First-principles data

1. AgHf₈C₄S₈ in #164: DFT-r2SCAN E_form -1.36 eV/atom
2. Ga₄AsPS₃ in #29: r2SCAN+rVV10 density 4.07 g/cm3, E_compound − E_competing phases 20 meV per atom, cohesive energy 3.75 eV/atom
3. ZrOSe in #166: r2SCAN+rVV10 shear modulus 32 GPa, E-modulus 80 GPa
4. Ba2SrMgSi2O8 in P-3m1, (11-20) surface: DFT-r2SCAN valence band maximum below the vacuum level 5.78 eV
5. CoCu4Ge in P21/m: DFT-r2SCAN net magnetization 0.00 Bohr magnetons per atom
6. ScF3 in Pm-3m: DFT-HSE06 calculated direct band gap 9.29 eV, density 2.58 g/cm3, E_compound − E_competing phases -4185 meV per atom; vs observed: density = 2.5 g/cm³
7. Fe₂PdPt in #123, (101) face: DFT-r2SCAN surface energy 2.09 J/m^2
8. VRe₃C₂ in #194, (202̄1) face: DFT-PBEsol surface energy 3.43 J/m^2
9. Hf2N2Te in C2/c: DFT-HSE06 calculated direct band gap 2.18 eV, calculated Eg (with SOC) 1.98 eV, density 9.10 g/cm3, E_compound − E_competing phases -43 meV per atom
10. Cs₂LiAlAsP in #2: r2SCAN+rVV10 density 3.47 g/cm3, E_compound − E_competing phases 95 meV per atom, cohesive energy 2.95 eV/atom
11. hexagonal YGaO3 in P63cm, element: O, temperature: 1200, vacancies: 2: PET-MAD corrected by r2SCAN, by classical dynamics log₁₀ D*(O) (value or upper bound, 1200 K, 2% O vacancies, MD with a DFT-corrected MLIP) -7.81 cm²/s, log O-ion conductivity (or upper bound) at 1200 K with 2% O vacancies -2.26 log₁₀ of S/cm, activation energy for O diffusion with 2% O vacancies from MD with a DFT-corrected potential 1.34 eV
12. CsScO₂ in #166: r2SCAN+rVV10 shear modulus 61 GPa, E-modulus 153 GPa
13. WS3 in Amm2: r2SCAN+rVV10 net magnetization 0.00 Bohr magnetons per atom
14. Ti₇WRu₆ in #148, (145̄0) face: DFT-r2SCAN surface energy 2.83 J/m^2
15. KTiON in #29: r2SCANh V/N 16.2 Å³ per atom
16. chalcopyrite CuBSe₂, (102) face: DFT-r2SCAN surface energy 0.38 J/m^2
17. SbO(AsO₄) in #14: r2SCAN+rVV10 incompressibility 77 GPa
18. ordered inverse spinel Mg₂VO₄ in #91: DFT-r2SCAN E_form -2.84 eV/atom
19. Ca₂TiO₄ in #227: DFT-r2SCAN incompressibility 133 GPa
20. BiMg₂VO₆ in #63: r2SCAN+rVV10 net magnetization 0.00 Bohr magnetons per atom
21. MnFe3Ga in P21/m: DFT-r2SCAN incompressibility 132 GPa
22. LaRhO3 in Pnma, (100) surface: DFT-r2SCAN surface energy 1.51 J/m^2
23. Ca₂SiO₄ (dicalcium silicate) in #33: DFT-HSE06 calculated E_gap 6.09 eV
24. Rh2CuAuZn2Ge in I4mm: DFT-r2SCAN E_form -0.33 eV/atom
25. Nd₄TeSe₅ in #82: DFT-r2SCAN shear modulus 31 GPa, E-modulus 80 GPa
26. Zr₉C₆As₄ in #166: DFT-r2SCAN E_form -0.94 eV/atom
27. Zr4O in R-3m: DFT-r2SCAN V/N 20.2 Å³ per atom
28. Th₃ZrO₈ in #221: DFT-r2SCAN shear modulus 87 GPa, E-modulus 230 GPa
29. Dy₂Mn₂O₇ pyrochlore: DFT-r2SCAN (remark: 4f moments left out) net magnetization 0.55 Bohr magnetons per atom
30. C₁₆H₁₇O₂N in #4: G₀W₀@r2SCAN calculated G0W0+SOC direct band gap 6.17 eV, calculated energy difference between the lowest direct and fundamental quasiparticle gaps (G₀W₀ including spin–orbit coupling) 0.00 eV
31. In₃SbTe₄ in #166: r2SCAN+rVV10 V/N 30.5 Å³ per atom
32. Y6O6(CN2)2Se in P-3m1: DFT-r2SCAN calculated direct band gap 2.85 eV